DFT results

rev-vdW-DF2 run on the reaction MoOCl4* → MoCl4* + O* on Mo(321) precovered with 7.2 CO per nm², 1.11 nm² cell (remark: this method missed its lab check on clean surfaces' barriers; the layer rearranges into a higher form than its reference, and a lower one may exist; it may split as it lands; the saddle has no imaginary mode on a rigid slab; further bonds break past the saddle) finished: activation energy from the adsorbed reactant = 0.16 eV
rev-vdW-DF2 run on reaction Ru(hfac)2(CO)2* → Ru(CF3C(O)CC(CF3)O)(hfac)(CO)2* + H* on Ru(0001) precovered with 3.8 NH per nm², 1.59 nm² cell, hfac: hexafluoroacetylacetonate (remark: this method missed its lab check on clean surfaces' barriers) finished: activation energy from the adsorbed reactant = 0.95 eV, E_TS(covered) − E_TS(clean), both relative to the gas phase = 0.26 eV
RPBE//rev-vdW-DF2 run on the reaction Zr(CH3O)(MeCp)2(CH3)* → Zr(cyclo[C(CH3)CHCCHCH])(CH3O)(MeCp)(CH3)* + H* on Al-terminated D023-ZrAl3(110) (remark: the reactant is unbound in this method, so this means little) finished: activation energy from the adsorbed reactant = 1.08 eV
r2SCAN+rVV10//rev-vdW-DF2 run on the reaction SiH3CH3* → SiH2CH3* + H* on Ni/Si-terminated NiSi(111) precovered with 1.7 CH2CHCH2 per nm², 1.16 nm² cell (remark: the same calculation in rev-vdW-DF2 missed its lab check on clean surfaces' barriers; the top lies below the separated reactants or products) finished: activation energy from the adsorbed reactant = -0.07 eV, transition-state energy relative to the separately adsorbed products = 1.30 eV, E_TS − E(gas-phase reactant) = -0.45 eV, E_TS(covered) − E_TS(clean), both relative to the gas phase = -0.15 eV
optB88-vdW//rev-vdW-DF2 run on adsorbed Si(CH3)(CHCH2) splitting into adsorbed SiCHCH2 and CH3 on the η2-CuAl(001) slab (Al/Cu-terminated, axes b < c < a) (remark: the same calculation in rev-vdW-DF2 missed its lab check) finished: activation energy from the adsorbed reactant = 1.08 eV
r2SCAN+rVV10//rev-vdW-DF2 run on splitting of Ru(PF3)4* into Ru(PF3)3* + PF3* on the mixed aluminum/ruthenium-terminated RuAl(110) surface (remark: the same calculation in rev-vdW-DF2 missed its lab check; the slab's lower magnetic state isn't used) finished: activation energy from the adsorbed reactant = 0.55 eV
r2SCAN+rVV10//rev-vdW-DF2 run on *OCFO → *CO2 + *F over Ir(100) (remark: the same calculation in rev-vdW-DF2 missed its lab check; the saddle is mainly another motion than the bond's breaking) finished: activation energy from the adsorbed reactant = 1.07 eV
rev-vdW-DF2 run on cleavage of the ring–SiH3 bond in cyclo[CH(SiH3)CHCHCHCH]*, giving (Cp)* and SiH3*, on the (110) face of the tetragonal phase of MoSi2 terminated by Mo/Si (remark: this method missed its lab check; the barrier may be far too high, as the path may not begin at the reactant's lowest pose) finished: activation energy from the adsorbed reactant = 1.08 eV, E_TS − E(gas-phase reactant) = -1.39 eV
r2SCAN+rVV10//rev-vdW-DF2 run on bond-breaking step that turns adsorbed CH3CH2CH3 into adsorbed CH3CH2CH2 plus hydrogen adatom on Si/Ti-terminated Ti5Si3(0001) (remark: the same calculation in rev-vdW-DF2 missed its lab check; run without spin, with rev-vdW-DF2's change with spin added; the program warned about an electronic state) finished: activation energy from the adsorbed reactant = 0.36 eV, E_TS − E(gas-phase reactant) = -0.19 eV
RPBE//rev-vdW-DF2 run on C2H2* → CHC* + H* on the Si/Ti-terminated C54-TiSi2(131) surface (lattice parameters a < b < c) finished: activation energy from the adsorbed reactant = 1.52 eV, E_TS − E(gas-phase reactant) = -0.73 eV
RPBE//rev-vdW-DF2 run on SiH3CH3(ads) → SiH2CH3(ads) + H(ads) on NiSi2(111) (Si termination, Cl precoverage 9.5 nm⁻²), simulation cell of 1.15 nm² in the surface plane (remark: the surface itself rearranges; the layer rearranges into a higher form than its reference, and a lower one may exist; the reactant is unbound in this method, so this means little) finished: activation energy from the adsorbed reactant = 2.65 eV
optB88-vdW//rev-vdW-DF2 run on reaction HfHCp(NH)* → HfH(Cp)* + NH* on Hf/N-terminated HfN(100) (remark: the same calculation in rev-vdW-DF2 missed its lab check) finished: activation energy from the adsorbed reactant = 2.27 eV
optB88-vdW//rev-vdW-DF2 run on B–F bond cleavage in adsorbed BF on Rh(100), leaving B* and F* (remark: the same calculation in rev-vdW-DF2 missed its lab check) finished: activation energy from the adsorbed reactant = 1.74 eV
optB88-vdW//rev-vdW-DF2 run on CH3* + SiI* formation from SiICH3* on the (210) plane of HfSi with a terminating Si layer (unit cell edges b < c < a) (remark: the same calculation in rev-vdW-DF2 missed its lab check) finished: activation energy from the adsorbed reactant = 1.39 eV
optB88-vdW//rev-vdW-DF2 run on surface reaction Co(CH2CCH2)(CO)_ads → Co(CO)_ads + CH2CCH2_ads over Co(0001) (remark: the same calculation in rev-vdW-DF2 missed its lab check; the saddle has no imaginary mode on a rigid slab) finished: activation energy from the adsorbed reactant = 0.63 eV
rev-vdW-DF2 run on bond scission in AlH(CH3)2* to give AlH(CH3)* and CH3* on Al-terminated Al3Ti(110) with a pre-existing I adlayer of 6.4 atoms per nm², simulation cell of 1.4 nm² in the surface plane (remark: this method missed its lab check on clean surfaces' barriers; the surface itself rearranges; the layer rearranges into a lower form than its reference; an adsorbed state may be short-lived; the layer has a lower arrangement that the search missed; counts from the reactant's rearranged layer) finished: activation energy from the adsorbed reactant = 0.54 eV
r2SCAN+rVV10//rev-vdW-DF2 run on Al(CH3)3Br(ads) → Al(CH3)3(ads) + Br(ads) on Al3Ta(110) (Al termination, C precoverage 8.6 nm⁻²), simulation cell of 1.4 nm² in the surface plane (remark: the same calculation in rev-vdW-DF2 missed its lab check on clean surfaces' barriers; the surface itself rearranges; the layer rearranges into a lower form than its reference; the layer has a lower arrangement that the search missed; counts from the reactant's rearranged layer; may include a further rebuilding of the surface) finished: activation energy from the adsorbed reactant = 0.77 eV
r2SCAN+rVV10//rev-vdW-DF2 run on reaction Si2Cl6* → 2 SiCl3* on Co/Si-terminated CoSi(100) precovered with 1.3 iPr-amd per nm², 1.56 nm² cell, iPr-amd: N,N'-diisopropylacetamidinate (remark: the same calculation in rev-vdW-DF2 missed its lab check on clean surfaces' barriers; only an estimate, as no saddle converged; the slab's lower magnetic state isn't used) finished: activation energy from the adsorbed reactant = 0.48 eV, E_TS − E(gas-phase reactant) = -1.04 eV
RPBE//rev-vdW-DF2 run on *Mo(NH3)Br → *MoBr + *NH3 on β-Mo2N(001) (Mo/N-terminated) finished: activation energy from the adsorbed reactant = 0.48 eV
r2SCAN+rVV10//rev-vdW-DF2 run on the reaction CH3C(CH3)CH3* → CH3C(CH2)CH3* + H* on Si-terminated tetragonal WSi2(112) precovered with 7.2 N per nm², 1.24 nm² cell (remark: the same calculation in rev-vdW-DF2 missed its lab check on clean surfaces' barriers; the surface itself rearranges) finished: activation energy from the adsorbed reactant = 1.86 eV, transition-state energy relative to the separately adsorbed products = 1.50 eV, E_TS(covered) − E_TS(clean), both relative to the gas phase = -0.02 eV
r2SCAN+rVV10//rev-vdW-DF2 run on reaction Al(CH3)3* → Al(CH3)2* + CH3* on Al-terminated γ-TiAl(110) precovered with 6.6 I per nm², simulation cell of 1.37 nm² in the surface plane (remark: the same calculation in rev-vdW-DF2 missed its lab check on clean surfaces' barriers; the surface itself rearranges; the saddle has no imaginary mode on a rigid slab; the layer rearranges into a higher form than its reference, and a lower one may exist; may include a further rebuilding of the surface; getting through the layer probably has a higher barrier; the slab's lower magnetic state isn't used) finished: activation energy from the adsorbed reactant = 1.48 eV
RPBE//rev-vdW-DF2 run on the reaction SiH3Cl* → SiH2Cl* + H* on Si-terminated NbSi2(10-12) precovered with 3.9 N(CH3)2 per nm², 1.53 nm² cell (remark: an adsorbed state may be short-lived; the layer rearranges into a higher form than its reference, and a lower one may exist; the reactant is unbound in this method, so this means little) finished: activation energy from the adsorbed reactant = 0.70 eV
RPBE//rev-vdW-DF2 run on SiClOCH3* → CH3O* + SiCl* on the Si-terminated ZrSi2(021) surface (c < a < b) (remark: the barrier may be too low, as DFT didn't follow the whole path) finished: activation energy from the adsorbed reactant = 0.87 eV
rev-vdW-DF2 run on *CH3C(CH2)(CH3)NH2 → *CH3C(CH)(CH3)NH2 + *H over W(110) (remark: this method missed its lab check) finished: activation energy from the adsorbed reactant = 0.48 eV